Calculated properties

alpha-Al2O3 [R-3c, rhombohedral], antimony replacing aluminum (Sb_Al), charge +1, spin 1/2, about C3 symmetry, nucleus: Sb with 6 O at 2.03 to 2.11 Å, part of the defect and with the most spin
functional: HSE
remark: this charge is never the stable one; the isotropic part lacks core polarization
¹²¹Sb principal hyperfine coupling constant of smallest magnitude: 17189 MHz
antimony-121 hyperfine interaction tensor eigenvalue of second-largest magnitude: 17189 MHz
¹²¹Sb principal hyperfine coupling constant of largest magnitude: 17345 MHz

diamond cubic Si [Fd-3m, cubic], interstitial silicon neighboring a substitutional antimony atom (Si_i–Sb_Si), charge 0, spin 1/2, about Cs symmetry, nucleus: Sb with 2 Si at 2.45 to 2.47 Å, part of the defect and with the most spin
functional: HSE
remark: the isotropic part lacks core polarization
¹²¹Sb principal hyperfine coupling constant of smallest magnitude: -403 MHz
antimony-121 hyperfine interaction tensor eigenvalue of second-largest magnitude: -411 MHz
¹²¹Sb principal hyperfine coupling constant of largest magnitude: 555 MHz